Calculated properties

| Compound | Symmetry | Case | Method | Remark | Theoretical band gap [eV] | experimental value |
|---|---|---|---|---|---|---|
| Si | C2/m | +3.6% uniaxial strain along [100] | optB88-vdW | - | 0.4 | unstrained Si (diamond structure, Fd-3m): band gap 1.12 eV |
| InGa3Al4N8 | Cm | +1.5% uniaxial strain along [001] | HSE03 | - | 3.1 | - |
| Ti₄S₂Se₃Te₃ | P3m1 | - | r2SCAN+rVV10 | - | 0.0 | - |
| HfZrSe₂Te₂ | - | 2D sheet | PBEsol | - | 0.0 | - |
| AuCl | - | sheet, on the lattice of AuBr | PBE0@PBE | - | 4.1 | - |
| PbSnS2 | R3m | on the lattice of CdSnS2 | AM05 | doubtful: so small a gap may close between the k-points | 0.0 | unstrained PbSnS2 (Pnma): optical gap 1.05 eV |
| HfZrSi2O8 | I-4m2 | - | HSE06@PBE | - | 6.8 | - |
| Mo₄SSe₅Te₂ | Pm | - | PBE+rVV10L | - | 0.5 | - |